Simulation summary

SiC: 4H-SiC with 1 O added, and 2 C and 1 Si removed, in charge state +2, structure 2fb7d6 by our DFT code (PBEsol) => energy referenced to the starting point -3.00 eV
CuAlTe<sub>2</sub>(100) surface (I-42d), alternative slab cut by r2SCAN+rVV10 => surface formation energy 0.88 J m-2
LiSr<sub>2</sub>Cu<sub>3</sub>Se<sub>4</sub> (Pmc2<sub>1</sub>) by r2SCAN+rVV10 => mass density 5.62 g cm⁻³, energy relative to competing phases 31 meV atom⁻¹, atomization energy per atom 4.08 eV per atom
GdB<sub>2</sub>C<sub>2</sub> (P4/mbm) by r2SCAN meta-GGA => atomic volume 10.5 Å^3/atom
La<sub>3</sub>PtTeI<sub>2</sub> (R3m) by optB86b-vdW => net spin moment 0.00 μB per atom
Si: the Si(001) surface with 1 Sb, 1 Si and 3 H added, structure b7fb82 by our DFT code (PBEsol) => energy referenced to the starting point -0.27 eV
TlSnCl<sub>5</sub> (C2/m), gallium at the tin position by r2SCAN+rVV10, against HSE06's band edges => acceptor level above the VBM 1.64 eV, distance of the deepest charge transition level from the closer band edge 1.64 eV
Ca2NdMg4Ge4 (Immm), (110) surface by r2SCAN meta-GGA => surface formation energy 0.88 J m-2
Ba<sub>2</sub>Ru<sub>2</sub>HgAs<sub>2</sub> (P4/mmm) by r2SCAN+rVV10 => net spin moment 0.00 μB per atom
Pb<sub>2</sub>Cd(BO<sub>3</sub>)<sub>2</sub> (R-3) by vdW-DF3-opt2 => net spin moment 0.00 μB per atom
Tb<sub>2</sub>CrN<sub>2</sub>S<sub>2</sub> (I4/mmm) by r2SCAN meta-GGA => atomic volume 15.2 Å^3/atom
crystal of WSe<sub>2</sub> grown at anion share 0.85 and a temperature of 1000 °C, with tantalum doping of 10^20.7 per cm³ by VASP (PBEsol with hybrid band edges) => log₁₀ of the hole density in cm⁻³ 20.70, acceptor binding energy 0.158 eV, chemical-potential supersaturation 0.119 eV
BaHg2CdS4 (I222) by r2SCAN+rVV10 => enthalpy of formation -0.95 eV per atom
NiBN (P-3m1) by r2SCAN meta-GGA => atomic volume 8.7 Å^3/atom
CsPt<sub>2</sub>B<sub>2</sub>(103) surface (I4/mmm) by r2SCAN+rVV10 => surface formation energy 0.57 J m-2
S-doped Pd Σ5(310) grain boundary by DFT (PBE) => γ<sub>GB</sub> -0.025 J m-2, segregation energy E<sub>seg</sub> -1.40 eV per solute, segregation energy ΔE<sub>seg</sub> for the least favourably bound solute atom -1.40 eV, grain boundary expansion 0.755 angstrom
Ruddlesden-Popper SrSm<sub>2</sub>Al<sub>2</sub>O<sub>7</sub> by r2SCAN meta-GGA (remark: 4f moments left out) => net spin moment 0.00 μB per atom
L12 Pt<sub>3</sub>Pb(221) surface by r2SCAN+rVV10 => surface formation energy 1.53 J m-2
Th<sub>2</sub>Rh<sub>2</sub>Pb (Immm) by r2SCAN meta-GGA => atomic volume 23.1 Å^3/atom
ThCr2Si2-type BaRh<sub>2</sub>As<sub>2</sub>(001) surface, alternative slab cut by DFT (PBE) => surface formation energy 0.61 J m-2
BeNiF6 (P-1) by r2SCAN+rVV10 => net spin moment 0.00 μB per atom
Ba<sub>2</sub>ZnP<sub>2</sub> (Ibam) by r2SCAN meta-GGA => high-frequency dielectric constant ε<sub>∞</sub> (r2SCAN) 8.45
CsErZnSe<sub>3</sub> (Cmcm), interstitial hydrogen by r2SCAN+rVV10, against HSE06's band edges (remark: 4f levels left out) => distance of the deepest charge transition level from the closer band edge 1.37 eV, donor energy level below the bottom of the conduction band 1.37 eV, acceptor level above the VBM 1.68 eV
NbN on 1.4 nm HfO2 and 0.8 nm SiO2, cap plane with 1 Al, oxygen plane with 3 N, contact plane with 1 Re and 3 W, second plane with 4 C by VASP (PBE) => threshold voltage 0.437 V, base-10 logarithm of the gate leakage current density -3.31 A/cm², channel carrier density n<sub>s</sub> 3.75 10¹²/cm², effective metal work function 4.64 eV